1. ZnInGaO4 (space group P2/m), (31-1) surface, slab: large: the study of adsorption in HSE06 (starting from r2SCAN's structures) adsorption energy of CO by HSE06 -1.33 eV
2. SiTeS (space group C2/m), (10-1) surface plane, slab: large: the study of adsorption in HSE06 (starting from r2SCAN+rVV10's structures) adsorption energy of CO by HSE06 -0.02 eV
3. stannite InZn2CuSe4, (001) surface plane: the study of adsorption in HSE06 (starting from r2SCAN's structures) adsorption energy of CO by HSE06 -0.08 eV
4. Bi2CaTe4 (space group R-3m), (0001) surface plane: the study of adsorption in HSE06 (starting from r2SCAN+rVV10's structures) adsorption energy of CO by HSE06 0.00 eV